Simulation summary

Crystal; Symmetry; System; Method; Result
intermetallic Pt₅NiAu₄; P4/mmm; -; PBEsol; "R(589 nm) 70.22 %; 193 nm extinction coefficient 1.468"
Hf₅TaSiC₃; P3m1; -; r2SCAN; "R(589 nm) 51.61 %; index of refraction at 589 nm 3.393; index of refraction at 193 nm 1.631"
D022 VAl₃; -; strained +1.2% in shear between [100] and [001]; optB88-vdW; "R(589 nm) 55.14 %; index of refraction at 589 nm 5.253; 589 nm extinction coefficient 2.782; index of refraction at 193 nm 0.836; 193 nm extinction coefficient 3.114"
AlB2-type TaB₂; -; -; TM; "R(589 nm) 69.15 %; index of refraction at 589 nm 2.123; 589 nm extinction coefficient 4.216; index of refraction at 193 nm 2.191; 193 nm extinction coefficient 2.041"